We ran r2SCAN on BaIn [Pm-3m] and found that its K$_0$ is 23 GPa.
We ran r2SCAN+rVV10 on Tl$_2$KBSe$_3$ [P2$_1$/m, No. 11] and found that its density ρ is 6.01 g/cm³, its energy above the convex hull of competing phases is 5 meV atom⁻¹ and its atomization energy per atom is 3.47 eV atom⁻¹.
We ran an optimally tuned hybrid (PBE-based, with a spin-orbit correction) on RbSb$_2$Se$_4$ [P-1, No. 2] and found that its offset of the lowest direct gap above the band gap, calculated with the optimally tuned hybrid is 0.40 eV.
When MoTi$_4$Te$_4$ [I4/m, No. 87] is calculated with r2SCAN, the G is 31 GPa and the Young's modulus E is 76 GPa.
When Cs2Li2P2Se6 [P21/c] is calculated with HSE06, the theoretical E$_g$ (direct) is 3.01 eV and the theoretical E$_g$ (with SOC) is 2.80 eV.
When Hg$_2$MgTe$_2$S [Cmc2$_1$, No. 36] is calculated with HSE06, the theoretical E$_g$ (direct) is 1.20 eV and the theoretical E$_g$ (with SOC) is 1.03 eV.
We ran r2SCAN on NaCN$_2$H [Pbcm, No. 57] and found that its electronic contribution to the dielectric constant from r2SCAN is 2.51.
We ran r2SCAN on GaFe$_2$ [Pnma, No. 62] and found that its formation energy is -0.10 eV atom⁻¹.